DFT results

With DFT-HSE06, we obtain for an As dangling bond (backed by two Ga and one As) with O in place of the As near the interface of Al2O3 on As-terminated GaAs(001) (1.2 Å into the GaAs from interface 2, the lower As-terminated (001) face of GaAs against Al2O3) (remark: one site in one model; the defect moves or rebonds away from this site; this method missed its lab check) an isotropic As-75 hyperfine coupling constant of the atom with the largest spin density, charge state +1 of 49.4 MHz.